First-principles data

With r2SCAN meta-GGA, we obtain for yttrium silicide (Y₅Si₃) [P6₃/mcm, No. 193] a plasma energy ħω_p of 1.7 eV, an rms electron speed at E_F of 0.23 ×10⁶ m/s, an electronic density of states N(E_F) for both spin directions of 0.52 per eV per atom, a λ_e-ph of 0.30, a transport electron-phonon coupling constant of 0.36 and a phonon energy at which the cumulative transport electron-phonon coupling reaches half its total of 14 meV.